Simulation summary

| crystal | space group | functional | formation enthalpy [eV per atom] |
|---|---|---|---|
| hexagonal Rb₅KBi₂ | P-6m2, No. 187 | r²SCAN+rVV10 | -0.49 |
| trigonal Sb₃SeBr₄Cl₃ | P3m1, No. 156 | r²SCAN+rVV10 | -0.72 |
| hexagonal Hg₃AsSe₄I | P6₃mc, No. 186 | r²SCAN+rVV10 | -0.25 |
| monoclinic YScW₂N₆ | C2/c, No. 15 | r²SCAN | -1.15 |